First-principles data

With mBEEF, we obtain for MoZrSi (010) in No. 62 (3.5 Å film) a vacuum work function of 3.81 eV.